DFT results

Task: estimate the r2SCAN result for ZnMnSe₂ (space group I4̄2d).
Answer: shear modulus 21 GPa and Young's modulus 56 GPa

Q: What does anisotropic Eliashberg theory in PBEsol give for Zr₅NbC₅ (space group C2/m)?
A: The superconducting temperature by anisotropic Eliashberg theory is 0.3 K.

Q: What does PBEsol+DMFT at 600 K with a fixed double counting, paramagnetic give for Ti₂MnNiSi₂ (space group Pmn2₁) (double counting: fixed, bands: pbesol, kelvin: 600)?
A: The paramagnet's gap by DMFT is 0.0 eV, the mass enhancement by DMFT is 1.95, the electronic heat capacity coefficient γ by DMFT, per formula unit is 26.0 mJ/(mol K²), the lasting local moment by DMFT is 1.23 μB and the instantaneous local moment by DMFT is 2.29 μB.

Q: What does PBEsol give for NiPd6Sn (space group Fm-3m)?
A: The bulk modulus is 189 GPa.